[ωB97X-D3(BJ)] gaseous Ga(vinyl)3⁻, doublet, anion of: trivinylgallium: Hirshfeld charge of the gallium atom = 0.15 e, Hirshfeld charge on each vinyl ligand = -0.39 e, net Hirshfeld spin population at the Ga site = 0.61, Hirshfeld spin population on each vinyl ligand = 0.13
[PBEsol] Li-Al co-doped wurtzite ZnO with 4.17% Li and 4.17% Al on the cation sites, fully relaxed, single Zn₄₄Li₂Al₂O₄₈ SQS, single domain (remark: not checked against measurements): stiffness coefficient C11 = 197 GPa, stiffness coefficient C12 = 117 GPa, stiffness coefficient C13 = 102 GPa, stiffness coefficient C33 = 208 GPa, stiffness coefficient C44 = 37 GPa
[RPBE on r2SCAN+rVV10 geometries] lone magnesium adatom on suspended monolayer graphene with a carbon monovacancy (remark: not checked against measurements): activation energy for penetration of the sheet from the site where it lands = 2.70 eV
[r2SCAN+rVV10] amorphous Ta2O5 with 4.7 OH per nm², reaction O-[C5H13O2Si]* + Hf(NMe2)4 → O-Hf(NMe2)3* + [C5H13O2Si]NMe2 (Hf(NMe2)4 = tetrakis(dimethylamido)hafnium) at a full inhibitor layer of trimethoxy(propyl)silane (bound by Si(nPr)(OMe)3 + H* → SiC5H13O2* + CH4O; 1.6 per nm²), 1.27 nm² cell (remark: an unconfirmed saddle; one patch of a glass that a learned potential made; the slab has a lower form): Bader charge on the reacting O atom in the transition state = -1.31 e, Bader charge on the reacting Si atom in the transition state = 3.13 e, Bader charge on the reacting Hf atom in the transition state = 2.49 e, Bader charge on the reacting N atom in the transition state = -1.49 e
[rev-vdW-DF2//r2SCAN+rVV10] otherwise clean GaN(11-20), reaction H2O(g) + H* → OH* + H2(g) (exchange with a surface group; the molecule's H atom bonds to the surface group's H atom, and the rest of the molecule stays on the surface) at a surface Ga atom, simulation box cross-sectional area: 1.14 nm2 (remark: not checked against measurements): energy of adsorption of the unreacted species (exothermic taken as negative) = -1.61 eV, reaction energy after byproduct desorption, relative to the separated reactants = -0.57 eV, ΔE_rxn from separated reactants to products still adsorbed on the surface = -0.66 eV, ΔE_des (gaseous product) = 0.09 eV
[optB88-vdW//r2SCAN+rVV10] amorphous SiO₂ film surface with an areal OH density of 4.1/nm², RuO4 adsorbed on a full inhibitor layer of octylphosphonic acid (bound by OctPO3H2 + OH* → PC8H18O3* + H2O; 4.1 per nm²), 1.45 nm² of surface per supercell (remark: not checked against measurements; one patch of a glass that a learned potential made; the slab has a lower form): adsorption energy of the intact molecule, negative when bound = -0.66 eV
[r2SCAN-D4//ωB97X-D3(BJ)] gaseous SiI3, name: triiodosilyl radical: IP_ad = 7.31 eV
[CCSD(T)//ωB97X-D3(BJ)] gas-phase dissociative ionization e⁻ + Cu(NHMe) → Cu⁺ + NHMe + 2 e⁻ (remark: not checked against measurements): 0 K thermochemical threshold energy = 10.06 eV
[CCSD(T)//ωB97X-D3(BJ)] gaseous PbOCl2, name: dichlorooxolead (remark: not checked against measurements; not a one-electron transition, so may not be a spectrum's first strong band): anion vertical detachment energy = 4.80 eV
[RPBE//rev-vdW-DF2] reaction CCHC* → CHC* + C* on Si-terminated HfSi(210) (axes b < c < a): ETS − EIS, with the adsorbed reactant as initial state = 2.02 eV
[transition-state theory on optB88-vdW//r2SCAN+rVV10] clean W(110), reaction [C2H5S]* + HfCl4 → Cl* + [C2H5S]HfCl3 at a full inhibitor layer of ethanethiol (bound by EtSH → C2H5S* + ½ H2; 6.1 per nm²), 1.48 nm² periodic slab, gas held at 10 Pa (remark: not checked against measurements; from a constrained structure, not a true saddle; the top may be a constrained point on the way into the layer; with estimated vibrations): log10[k(250 °C)/s⁻¹] for the adsorbed precursor state reacting = -9.3
[r2SCAN+rVV10] 4-atom Mo cluster on hydroxylated monoclinic HfO2(-111), with 2.3 terminal OH and 2.3 bridging OH per nm² (remark: this method missed its lab check; reactions weren't searched for, so a lower one may exist): ΔE (surface-bond-breaking vs lowest-energy intact configuration) = -1.37 eV
[dielectric-dependent r2SCAN hybrid on r2SCAN geometries] silicon carbide (space group No. 186), substitutional B on the C site at the C-core 90° Shockley partial in the basal plane, 4H polytype, Burgers vector 1/3⟨1-100⟩, line along ⟨11-20⟩, glide plane (0001), core structure: glide set, with the single-period reconstruction, one defect per 12.3 Å of line (remark: the same calculation in r2SCAN missed its lab check in Si): defect–dislocation binding energy for q = -1, positive for attraction = 1.13 eV
[scalar-relativistic r2SCAN] isolated O⁰–Xe⁰ atom pair, lowest electronic state found, classical scattering, repulsive part of the potential, Xe projectile on a stationary O target, lab-frame energy (remark: not checked against measurements): stopping cross section due to elastic nuclear collisions at 921 eV = 568 eV Å², stopping cross section due to elastic nuclear collisions at 2762 eV = 1030 eV Å², stopping cross section due to elastic nuclear collisions at 9206 eV = 1660 eV Å², stopping cross section due to elastic nuclear collisions at 27619 eV = 2270 eV Å²
[harmonic transition-state theory on optB88-vdW//rev-vdW-DF2] surface reaction CH₃NCNCH₂_ads → CH₃NCN_ads + CH₂_ads on CoSi₂(111), Si termination (remark: the same calculation in rev-vdW-DF2 missed its lab check on barriers): log10(kf/s⁻¹) at 200 °C = 2.8, log10(kf/s⁻¹) at 300 °C = 4.6, log10(kf/s⁻¹) at 400 °C = 5.9, log10 kb (s⁻¹ per site, unit coverages) at 300 °C = 2.7
[scalar-relativistic CCSD(T)] an isolated pair of neutral Al and I atoms, lowest electronic state found, head-on collision, by centre-of-mass energy (remark: not checked against measurements): distance of closest approach at 1 eV = 1.866 Å, distance of closest approach at 3 eV = 1.788 Å, distance of closest approach at 10 eV = 1.617 Å, distance of closest approach at 30 eV = 1.373 Å, distance of closest approach at 100 eV = 1.051 Å, distance of closest approach at 300 eV = 0.796 Å
[r2SCAN] Ca-Zr co-doped wurtzite GaN with 8.33% Ca and 8.33% Zr on the cation sites, (0001) thin film under +2% biaxial strain, one quasirandom Ga₄₀Ca₄Zr₄N₄₈ supercell (remark: not checked against measurements): vL along c at constant D = 7.11 km s⁻¹
[ωB97M-V/C-PCM//B3LYP-D4] reaction of H₃O⁺(aq) with the SiCN model cluster Si(CH₃)₃-NHSiH₃ that hydrolyzes the Si–N bond, 3 additional explicit water molecules, 1 M etchant, direct pathway without an adduct, not the lowest path found (remark: this method missed its lab check; ωB97M-V's Si-N barriers are far below those from measured etch rates): Gibbs free energy barrier at 25 °C (largest rise from the reactants or any preceding minimum) = 37.6 kJ/mol
[ωB97M-V/SMD//B3LYP-D4] third transition state in the aqueous cleavage of the Si-C bond of Si(NH2)3-CH2SiH3 (a cluster model of SiCN) by water, 3 further explicit waters, in pure water, associative path; at this point: Si-C breaks and H transfer: Wiberg bond index of the Si–C bond to the leaving group = 0.14, IAO charge on the central Si atom = 1.78 e, leaving C atom charge (IAO) = -1.22 e
[r2SCAN+rVV10] bare Si(100), with buckled dimers (p(2×2)), band of the symmetric C-H stretch of CH3 bonded to Si (3 modes per cell) at the reacting site after the step SiMe3Cl → SiMe3* + Cl*, 1.2 nm² cell (remark: the product may have lower forms): harmonic vibrational frequency of the band's lowest mode = 2996 cm-1, max. harmonic freq. in the band = 3008 cm-1
[r2SCAN] tantalum hemicarbide (space group No. 164), Ta-site Al (remark: not checked against measurements): heat of solution of aluminum (references: bulk Al and bulk Ta) = 1.72 eV
[r2SCAN with semicore states] non-crystalline In-Zn oxide of metal composition In:Zn = 2:1, O atom (bonded to 3 In and 1 Zn at 2.10 to 2.21 Å), defect-free, melt-quenched sample 2 (remark: such values missed their lab check; a learned potential made the glass): ¹⁷O NMR quadrupolar coupling parameter C_Q = -2.61 MHz
[PBEsol on r2SCAN geometries] zirconium (space group No. 194), intrinsic I2 fault on the (0001) plane, 3% compressive strain normal to the plane, including the work done against the constant normal stress (remark: not checked against measurements): planar fault energy = 198 mJ/m²
[ωB97M-V without VV10//ωB97X-D3(BJ)] gaseous SiMe(OMe)3, name: trimethoxy(methyl)silane (remark: not checked against measurements): isotropic static electronic polarizability = 12.7 Å³
[DD-PBE0 on r2SCAN geometries] Ru atom dissolved interstitially in amorphous Zn₂SiO₄, charge q = +1, EF − E_VBM = Eg/2, mean of the per-cell minimum-energy sites (remark: not checked against measurements; a learned potential made the glass): solution energy relative to a free ruthenium atom = -3.58 eV
[PBE0-D3(BJ)] gas-phase reaction In(allyl)Me2 → InMe2 + allyl: closest In···C distance to the leaving ligand in the undissociated reactant = 2.201 Å, r_max(In–C), leaving ligand, reactant = 3.384 Å, total Wiberg-Mayer bond order to the leaving ligand = 0.90, relaxed force constant (1/compliance constant) of the scissile bond = 157 N/m, total Bader charge of the departing ligand in the reactant complex = -0.45 e, ΔE_elec for dissociation into unrelaxed fragments = 252 kJ/mol
[LAK on r2SCAN geometries] low-density amorphous InGaZnO₄ (4.75 g/cm³), Zn atom (bonded to 3 O; to 4 O without the defect; 2.50 Å from the defect) at an O vacancy holding two H (charge 0; as two H on metals; the missing O was bonded to 2 In and 1 Zn; nearest metals In at 2.1 Å, In at 2.5 Å, Zn at 2.5 Å, Zn at 2.6 Å and Zn at 3.7 Å) (remark: such values missed their lab check; a learned potential made the glass): C_Q(⁶⁷Zn) = 58.1 MHz
[rev-vdW-DF2] elementary step *CH₃C(C)C(C)CH₃ → 2 *CH₃CC on the Ru/Si-terminated (110) facet of CsCl-structured RuSi: breaking C–C bond length in the transition state = 2.36 Å, magnitude of the TS imaginary frequency with the slab atoms held fixed = 423 cm-1, q_ads(TS), net Bader charge = -1.89 e, change in forward activation energy on including zero-point energy = -0.13 eV
[optB88-vdW//rev-vdW-DF2] reaction Ru(EtCp)* → Ru(cyclo[C(CH2CH3)CCHCHCH])* + H* on Ru(10-15) (remark: this method puts whole depositions too far uphill): ΔE of reaction with adsorbates at infinite separation = 0.19 eV
[r2SCAN-D4//ωB97X-D3(BJ)] dissociation of an isolated WF₃Cl₂ molecule into WF₃Cl and Cl⁻ upon capture of a free electron (remark: not checked against measurements; a ground state's spin is unsure): 0 K thermochemical threshold energy = 0.04 eV
[r2SCAN+rVV10] a free-standing (101) film of 5 cation layers cut from tetragonal (P42/nmc) ZrO2, indexed on a 3.6 × 3.6 × 5.2 Å cell, with 1 H2O taken up on each face per 45 Å² cell (remark: not checked against measurements): average bond length in cation layer 1 from the surface (averaged over both surfaces) = 2.133 Å, average bond length in cation layer 2 from the surface (averaged over both surfaces) = 2.158 Å, average bond length in cation layer 3 from the surface (averaged over both surfaces) = 2.159 Å
[HSE06] one added water molecule (whole or as two hydroxyls) in amorphous In-Ga-Zn oxide (In:Ga:Zn = 1:1:4), Fermi level at the conduction band minimum, against water vapour (remark: a learned potential made the glass; not checked against measurements, and a related check on crystals missed; without dispersion): standard deviation over sites beside voids of the formation energy (charge 0, as two hydroxyls) = 0.20 eV, standard deviation over sites beside voids of the formation energy (charge 0, as a whole molecule) = 0.62 eV